Computed values

PBEsol0 run on rhombohedral sodium niobium sulfide (NaNbS3) [R3c] finished: theoretical band-gap energy = 1.99 eV
r²SCAN+rVV10 run on rhombohedral PtCoNiPdSi8 [R3m] finished: density of electronic states g(E) within roughly 0.4 eV on either side of the Fermi level = 0.183 states/eV per atom
vdW-DF2 run on hexagonal SbNbTe4 [P-6m2], under uniaxial strain of -1.2% in the [1-100] direction finished: theoretical band-gap energy = 0.00 eV
LDA run on Ga3AlAs4 [Cm] finished: unit-cell parameter a = 14.78 Å, lattice parameter b = 3.975 Å, c-axis length = 6.870 Å, calculated density = 4.981 g cm⁻³, mean distance to the closest neighbouring atom = 2.435 Å, ∠(a, c) of the conventional cell = 117.7 °
PBEsol run on rhombohedral AuGaNBr [R3m], fixed AuGaNCl cell finished: theoretical band-gap energy = 0.00 eV
rev-vdW-DF2 run on rhombohedral Al2CTe [R3m], [1-100], [0001] shear strain component = +3% finished: energy relative to the unstrained structure = 1.214 meV atom⁻¹, shear component of the stress tensor = 0.641 GPa
rev-vdW-DF2 run on rhombohedral Ge2BiSbS5 [R3m], under uniaxial strain of +4.5% in the [1-100] direction finished: theoretical band-gap energy = 0.00 eV
MACE-MPA-0 (machine-learned potential) run on MgLa2ZrO6 [P21/c] finished: softest optical mode frequency at q = 0 (negative if unstable) = 79.03 cm-1
PET-MAD-S 1.6 (machine-learned potential) run on tetragonal PbTiO3, +2% (110) biaxial strain finished: energy relative to the unstrained structure = 5.614 meV atom⁻¹, ⟨σ_∥⟩ (tension positive) = 3.319 GPa
PET-OMat-S (machine-learned potential) run on orthorhombic intermetallic TaCoCu [Imma] finished: ΔE_f = -0.02 eV per atom
rSCAN run on Pt3SeS5, 2D sheet, +0.75% in-plane biaxial strain (remark: doubtful) finished: valence band maximum below the vacuum level = 6.70 eV
r2SCAN run on rhombohedral magnesium aluminum tin oxide (MgAl2SnO6) [R32], at 8 gigapascals finished: unit-cell parameter a = 5.039 Å, c-axis length = 12.50 Å, calculated density = 5.309 g cm⁻³, mean distance to the closest neighbouring atom = 1.886 Å, d_min(Al–first shell) = 1.842 Å, maximum distance from Al to its first-shell neighbors = 1.908 Å